{"formula": "film of PbSe (100) (Fm-3m) on SnTe (100) (Fm-3m), lattice match 4", "xc": "r²SCAN+rVV10 with HSE06 band edges", "VBO (PbSe − SnTe) [eV]": -0.704, "CBO (PbSe − SnTe) [eV]": -0.648}
{"formula": "film of Ga4GeO8 (001) (C2/m) on TiO2 (100) (P42/mnm)", "xc": "r²SCAN+rVV10 with HSE06 band edges", "VBO (Ga4GeO8 − TiO2) [eV]": -0.566, "CBO (Ga4GeO8 − TiO2) [eV]": 0.307}